Simulation summary

Formula & Theory & Energy of segregation from the bulk [eV] & Change in electron Schottky barrier height [eV] \\
\hline
B-on-Si defect in atomic layer 3 (site 4, next to 4 Si atoms) of the Si/amorphous Ti₀.₅₀Si₀.₅₀ junction, sample 14 & r2SCAN (VASP, unrelaxed, k points: 2) & -0.62 & 0.331 \\